1. NbCaBa2O6 (C2/m), -4.5% [100] uniaxial strain, lateral dimensions fixed: DFT (PBEsol) density of states within about 0.2 eV of the Fermi level 0.956 states/eV per atom, energy relative to the unstrained cell 19.33 meV/atom, uniaxial stress, positive in tension -9.682 GPa